Crystal	Space group	System	Functional	Remark	Highest Γ-point phonon frequency [1/cm]
GeTiO<sub>4</sub>	Cmmm, orthorhombic	at the lattice parameters of GeSiO<sub>4</sub>	DFT-PBE	without LO-TO splitting	960